r2SCAN+rVV10 gives a (110)-oriented ScPd surface [Pm-3m] a surface energy of 1.50 J/m².
DFT (r2SCAN) predicts that a (111)-oriented SmNbN2 surface [Pnma] has a surface energy of 1.61 J/m².
DFT (r2SCAN) predicts that a (011)-oriented NaGd2CuS4 surface [Cmcm] has a surface energy of 0.65 J/m².
DFT (r2SCAN) predicts that a (001)-oriented LiRh3Zn4 surface [I4/mmm] has a surface energy of 1.54 J/m².
DFT (r2SCAN) gives the (110) surface of Mg2CdTeSe2 [Cmc21] a surface energy of 0.37 J/m².
DFT (r2SCAN) predicts that a (10-4)-oriented Sr4Cu2O7 surface [P2_1/c] has a surface energy of 0.90 J/m².
r2SCAN+U+rVV10 gives a (110)-oriented CuCdF4 surface [I4/mcm] a surface energy of 0.87 J/m².
DFT (r2SCAN) predicts that a (110)-oriented Ag7Te2Se2 surface [Cm] has a surface energy of 0.21 J/m².
DFT (r2SCAN) gives a (100)-oriented WSi surface [P2_13] a surface energy of 2.50 J/m².
r2SCAN+rVV10 gives a (0001)-oriented Sb4As3 surface [R-3m] a surface energy of 0.19 J/m².
DFT (r2SCAN) predicts that a (013)-oriented BaTa6O16 surface [Amm2] has a surface energy of 1.12 J/m².
DFT (r2SCAN) predicts that a (010)-oriented Mg7Ta16AsO48 surface [Fmmm] has a surface energy of 1.17 J/m².
DFT (r2SCAN) predicts that a (103)-oriented MgBeTe2 surface [I-42d] has a surface energy of 0.49 J/m².
DFT (r2SCAN) gives a (110)-oriented Gd2GeB2O8 surface [Pbcn] a surface energy of 1.14 J/m².
r2SCAN+rVV10 gives a (001)-oriented ordered CuGaTe1.5Se0.5 surface [C2] a surface energy of 0.58 J/m².
DFT (r2SCAN) gives a (100)-oriented Mg2TeO5 surface [Cmcm] a surface energy of 0.93 J/m².